Calculated properties

Within PBEsol, SnMnAgTlBr6 in R3 is found to have a volume of 29.8 Å³ per atom.

Within LDA, GaCoRuTa in F-43m (-2% biaxial strain in the (111) plane) is found to have an orbital moment of the most magnetic element of 0.022 μB, an energy relative to the unstrained cell of 14.38 meV/atom and a mean in-plane stress, positive in tension of -8.675 GPa.

CdLi4N2 in C2/m was studied in MACE-MPA-0 (machine-learned potential), where its elastic constant C44 equals 26.34 GPa, its Poisson's ratio (Hill average) equals 0.251, its longitudinal speed of sound in a polycrystal equals 5.653 km/s, its transverse speed of sound in a polycrystal equals 3.260 km/s and its elastic Debye temperature equals 479.1 K.

Within r²SCAN, Hf2RuPdP2 in P-4m2 is found to have a volume of 17.6 Å³ per atom.